DFT results

[r2SCAN+rVV10] MnOs₂O₈ (P1̄): sizes of spin moments (with spin-orbit coupling, Mn) = 3.54 μB, sizes of spin moments (with spin-orbit coupling, Os) = 0.21 μB